Formula & Case & Functional & Remark & Result \\
\hline
a Si dangling bond (backed by two Si and one Ge) near the interface of HfO2/SiO2 on Si0.75Ge0.25(001) strained to Si & 0.4 Å into the Si0.75Ge0.25 from interface 1, the upper (001) face of Si0.75Ge0.25 against SiO2, total charge 0, reaction: Si-H + H2O → Si-OH + H2 & RPBE & one path at one site in one model; the products have a lower arrangement; not checked against measurements & reaction energy 1.45 eV \\
aqueous oxidation of the Si-Si bond of SiH(SiH3)(OH)-SiH3 (a silicon cluster model) by peracetic acid with HF & 3 additional explicit water molecules, 1 M preassociated etchant, stepwise oxidation & ωB97M-V/SMD//B3LYP-D4 & this method missed its lab check & overall free-energy barrier ΔG‡ (25 °C, largest climb from the reactants or any earlier minimum) 81.9 kJ/mol; decadic logarithm of the Eyring–Polanyi rate per bond in s⁻¹ at 25 °C with the pre-formed etchant complex at 1 mol dm⁻³ -1.6 \\